Calculated properties

Calculations on a 3-atom W cluster on monolayer WSe2 (lowest form found, unreacted with the surface) with r²SCAN+rVV10 (remark: this method missed its lab check; rests on an intact structure that is metastable against reacting with the surface) yield a per-atom dissociation energy of the supported cluster into isolated adatoms of 2.36 eV and an adatom detachment energy (one atom, final state an isolated adatom) of 4.06 eV.
Calculations on manganese cluster containing 4 atoms on alpha-cristobalite SiO2(101), single silanol density 4.9 per nm² (putative global minimum, unreacted with the surface) with HSE06+D3(BJ)//r²SCAN+rVV10 (remark: the same calculation in r2SCAN+rVV10 missed its lab check; rests on an intact structure that is metastable against reacting with the surface; the program warned about an electronic state; its magnetic state differs between methods) yield a per-atom dissociation energy of the supported cluster into isolated adatoms of 0.51 eV.